compound, symmetry, method, result
LiPaPt2P2, P-3m1, DFT-r2SCAN, shortest Pt–P distance 2.37 Å; shortest Li–Pt distance 2.84 Å; shortest Pa–P distance 2.98 Å
Ca5Pd4Au, P4/mmm, DFT-r2SCAN, shortest Ca–Pd distance 3.03 Å; shortest Ca–Au distance 3.12 Å
pentlandite Co8FeS8, -, DFT-r2SCAN, shortest Co–S distance 2.09 Å; shortest Fe–S distance 2.28 Å
Ba2CuO2I2, I4/mmm, r2SCAN+rVV10, shortest Cu–O distance 2.07 Å; shortest Ba–O distance 2.74 Å; shortest Ba–I distance 3.45 Å
Tl2UF8, I4/mmm, DFT-r2SCAN, shortest U–F distance 2.13 Å; shortest Tl–F distance 2.83 Å
Sr3Pd4Ge4, I-43m, DFT-r2SCAN, shortest Pd–Ge distance 2.41 Å; shortest Sr–Ge distance 3.21 Å
BaPd4In4, I4/m, DFT-r2SCAN, shortest Pd–In distance 2.66 Å; shortest Ba–Pd distance 3.39 Å
CuIn5Te8, P-42m, r2SCAN+rVV10, shortest Cu–Te distance 2.59 Å; shortest In–Te distance 2.77 Å
PaOSBr, R3m, r2SCAN+rVV10, shortest Pa–O distance 2.22 Å; shortest Pa–S distance 2.75 Å; shortest O–Br distance 2.98 Å
KMgAsO4·6H2O, Pmn21, r2SCAN+rVV10, shortest H–O distance 0.97 Å; shortest As–O distance 1.69 Å; shortest Mg–O distance 2.06 Å; shortest K–O distance 2.80 Å
C6H19N7O4, P-1, r2SCAN+rVV10, shortest H–N distance 1.01 Å; shortest C–H distance 1.09 Å; shortest C–O distance 1.24 Å; shortest C–N distance 1.33 Å
FeNi6As, P4/mmm, DFT-r2SCAN, shortest Fe–Ni distance 2.48 Å; d_NN(Ni–Ni) 2.48 Å; shortest Ni–As distance 2.50 Å
LaMgPd2Si2, P-3m1, DFT-r2SCAN, shortest Pd–Si distance 2.49 Å; shortest Mg–Pd distance 2.73 Å; shortest La–Si distance 3.21 Å
LaPdAl3, Pnma, DFT-r2SCAN, shortest Pd–Al distance 2.43 Å; shortest La–Al distance 3.17 Å
Ta3Nb3Pd2, C2/m, DFT-r2SCAN, shortest Ta–Pd distance 2.75 Å; shortest Nb–Pd distance 2.76 Å; d_NN(Nb–Nb) 2.77 Å; d_NN(Ta–Ta) 2.79 Å
La8Au2In, C2/m, DFT-r2SCAN, shortest La–Au distance 2.99 Å; shortest La–In distance 3.38 Å
Ca8Ir2Zn, Cm, DFT-r2SCAN, shortest Ca–Ir distance 2.90 Å; shortest Ca–Zn distance 3.21 Å
KTiIO6, P312, DFT-r2SCAN, shortest I–O distance 1.89 Å; shortest Ti–O distance 1.97 Å; shortest K–O distance 2.75 Å
NbFePt3, C2/c, DFT-r2SCAN, shortest Fe–Pt distance 2.69 Å; shortest Nb–Pt distance 2.72 Å; d_NN(Pt–Pt) 2.75 Å
indium tantalate, I41md, DFT-r2SCAN, shortest Ta–O distance 1.92 Å; shortest In–O distance 2.08 Å
Sc2Au2GeSi, Pm, DFT-r2SCAN, shortest Au–Si distance 2.62 Å; shortest Sc–Au distance 2.64 Å; shortest Au–Ge distance 2.68 Å
BaPbSe2, Pmm2, r2SCAN+rVV10, shortest Pb–Se distance 2.97 Å; shortest Ba–Se distance 3.20 Å
MgIrIn, Fddd, DFT-r2SCAN, shortest Mg–Ir distance 2.66 Å; shortest Ir–In distance 2.70 Å
Y2Co2Sn, Cmmm, DFT-r2SCAN, d_NN(Co–Co) 2.24 Å; shortest Co–Sn distance 2.85 Å; shortest Y–Co distance 2.93 Å